DFT results

Q: What does HSE03 give for hexagonal Pt2YGe (space group P63/mmc, no. 194)?
A: The density of states within about 0.4 eV of the Fermi level is 0.311 states/eV per atom.